Calculated properties

r2SCAN+rVV10 run on Cd4ZnSe5 [R3m, No. 160], (11-20) surface, top layer Cd4ZnSe5, then Cd4ZnSe5, from the bulk band edges finished: VBM depth below vacuum = 5.92 eV